{"formula": "densified amorphous SiO2", "case": "reaction Si-O + H2 → Si-H + H-O of one molecule with one Si-O bond, at one 1.65 Å bond picked for a low transition state, with the attacked Si bonded to 4 O, and the leaving O to 2 Si at an angle of 124° to the bond, in the product", "xc": "r2SCAN+rVV10", "remark": "the glass is a bond-switching model", "r(Si_attacked–O_leaving) [Å]": 2.92, "r(Si_attacked–H_mol) for the molecule's attacking atom [Å]": 1.45, "d(H_attacking–H_transferred) [Å]": 2.54, "distance d(O–H) between the leaving and transferred atoms [Å]": 0.97}
{"formula": "SiOCN glass (H atomic fraction 11%, model stoichiometry Si40O40N18C10H14)", "case": "reaction Si-O + H2S → Si-SH + H-O of one molecule with one Si-O bond, molecular precursor state at one 144° Si–O–Si bridge selected for a low transition state, bond to be broken 1.63 Å, 4 O on the attacked Si, 2 Si on the leaving O", "xc": "r2SCAN+rVV10", "remark": "the glass is a bond-switching model", "r(Si_attacked–O_leaving) [Å]": 1.63, "internuclear distance r between the attacked silicon and the sulfur of the attacking molecule [Å]": 3.92, "separation of the migrating hydrogen from the molecule-derived sulfur [Å]": 1.34, "distance d(O–H) between the leaving and transferred atoms [Å]": 5.48}
{"formula": "carbon-doped oxide (SiCOH) with one CH3 per Si (amorphous Si22C22O33H66 model)", "case": "reaction Si-O + H2S → Si-SH + H-O of one molecule with one Si-O bond, at the saddle point for cleaving one typical 1.62 Å bond of a 148° Si–O–Si bridge, attacked Si center with 3 O and 1 C ligands, leaving O linked to 2 Si", "xc": "r2SCAN+rVV10", "remark": "the glass is a bond-switching model", "r(Si_attacked–O_leaving) [Å]": 1.90, "internuclear distance r between the attacked silicon and the sulfur of the attacking molecule [Å]": 2.43, "separation of the migrating hydrogen from the molecule-derived sulfur [Å]": 2.45, "distance d(O–H) between the leaving and transferred atoms [Å]": 0.99}
{"formula": "Si30B8O72 model of borosilicate glass with four B for every 15 Si", "case": "reaction Si-O + NH3 → Si-NH2 + H-O of one molecule with one Si-O bond, at one 1.62 Å bond picked for a low transition state, with the attacked Si bonded to 4 O, and the leaving O to 1 B and 1 Si at an angle of 126° to the bond, with the molecule beside it, before it reacts", "xc": "r2SCAN+rVV10", "remark": "the glass is a bond-switching model", "r(Si_attacked–O_leaving) [Å]": 1.62, "internuclear distance r between the attacked silicon and the nitrogen of the attacking molecule [Å]": 3.84, "separation of the migrating hydrogen from the molecule-derived nitrogen [Å]": 1.02, "distance d(O–H) between the leaving and transferred atoms [Å]": 3.90}
{"formula": "B- and P-doped silica glass with B:P:Si = 3:2:14 (simulated as Si28B6P4O75)", "case": "reaction Si-O + CH3OH → Si-OCH3 + H-O of one molecule with one Si-O bond, at one 1.66 Å bond picked for a low transition state, with the attacked Si bonded to 4 O, and the leaving O to 1 P and 1 Si at an angle of 123° to the bond, with the molecule beside it, before it reacts", "xc": "r2SCAN+rVV10", "remark": "the glass is a bond-switching model; other bonds change too", "r(Si_attacked–O_leaving) [Å]": 1.66, "internuclear distance r between the attacked silicon and the oxygen of the attacking molecule [Å]": 3.43, "separation of the migrating hydrogen from the molecule-derived oxygen [Å]": 0.98, "distance d(O–H) between the leaving and transferred atoms [Å]": 3.79}
{"formula": "vitreous Al2SiO5", "case": "reaction Si-O + H2 → Si-H + H-O of one molecule with one Si-O bond, single typical site, bond length 1.61 Å, target Si coordination: 4 O, leaving O coordination: 2 Si, bond angle at O: 144°, molecule alongside but not yet reacted", "xc": "r2SCAN+rVV10", "remark": "a learned potential made the glass", "r(Si_attacked–O_leaving) [Å]": 1.61, "r(Si_attacked–H_mol) for the molecule's attacking atom [Å]": 3.57, "d(H_attacking–H_transferred) [Å]": 0.75, "distance d(O–H) between the leaving and transferred atoms [Å]": 4.35}